Simulation summary

r²SCAN gives Y2GaAlC [P4/mmm] an yttrium electric field gradient (Vzz) of -15.2 ×10²¹ V/m², an yttrium electric field gradient (EFG) asymmetry parameter of 0.11, an aluminum electric field gradient (Vzz) of -6.18 ×10²¹ V/m², an aluminum electric field gradient (EFG) asymmetry parameter of 0.00, a magnitude of CQ(Al) of 21.9 MHz and a highest Al NQR frequency of 6.57 MHz.